DFT results

Y4PtAg3 in Pmm2 by r²SCAN => formation energy -0.57 eV/atom
Co₄LaNaP₄ in P4/mmm, #123 by r²SCAN => formation energy -0.76 eV/atom
NiPd₂Pt₉ in P4/mmm, #123 by r²SCAN => formation energy -0.05 eV/atom
AgH₂K in I4̄2d, #122 by r²SCAN => formation energy -0.12 eV/atom
riotintoite (Al(SO₄)(OH)·3H₂O) by r2SCAN+rVV10 => formation energy -1.55 eV/atom
YPtGa4 in Cmcm by r²SCAN => formation energy -0.70 eV/atom
NaS₄ScSi in P2₁/m, #11 by r²SCAN => formation energy -1.43 eV/atom
BCl₄Na in I4̄2m, #121 by r²SCAN => formation energy -1.44 eV/atom
AlCo₂ in Cmmm, #65 by r²SCAN => formation energy -0.33 eV/atom
Rb2Sn2S5 in C2/c by r2SCAN+rVV10 => formation energy -0.94 eV/atom
Co₄Fe in C2/m, #12 by r²SCAN => formation energy -0.06 eV/atom
HfMnNaS₃ in P2₁/m, #11 by r²SCAN => formation energy -1.43 eV/atom
C15H14N2O2 in P-1 by r2SCAN+rVV10 => formation energy -0.10 eV/atom
O₄V₂Zn in P1, #1 by r2SCAN+U => formation energy -2.31 eV/atom
Ba₃In₄Ni₄ in I4̄3m, #217 by r²SCAN => formation energy -0.28 eV/atom
NiY₂ in Cmc2₁, #36 by r²SCAN => formation energy -0.22 eV/atom
Ge₅Ir₃Pr₂ in Ibam, #72 by r²SCAN => formation energy -0.81 eV/atom
rhodium monophosphide in Pnma, #62 by r²SCAN => formation energy -0.69 eV/atom
LiZrIrPb in F-43m by r²SCAN => formation energy -0.60 eV/atom
AcBiO₆Sr₂ in P2₁/c, #14 by r²SCAN => formation energy -2.56 eV/atom
Y2Ga in I4/mcm by r²SCAN => formation energy -0.48 eV/atom
Cl₄CsPdRb in Pmmm, #47 by r2SCAN+rVV10 => formation energy -1.68 eV/atom
Mn₂RhSi in F4̄3m, #216 by r²SCAN => formation energy -0.45 eV/atom
HfK₂Se₆U₂ in C2/m, #12 by r2SCAN+rVV10 => formation energy -1.59 eV/atom
Ca₂CuRh₃Sb₄ in P4̄m2, #115 by r²SCAN => formation energy -0.64 eV/atom
Cl₆HgIn₂Tl₂ in P1̄, #2 by r2SCAN+rVV10 => formation energy -1.15 eV/atom
B₂Ca₃Ni₆Si in R3̄m, #166 by r²SCAN => formation energy -0.41 eV/atom
KBa2IrO4 in I4/mmm by r²SCAN => formation energy -2.04 eV/atom
Ra2Ca2Bi2O in I4/mmm by r2SCAN+rVV10 => formation energy -1.71 eV/atom
MgAg4Sn in Cmmm by r²SCAN => formation energy -0.05 eV/atom
Ge₂RhSr₂ in C2/m, #12 by r²SCAN => formation energy -0.69 eV/atom
Cu₂F₈GdTl in I422, #97 by r2SCAN+U => formation energy -2.71 eV/atom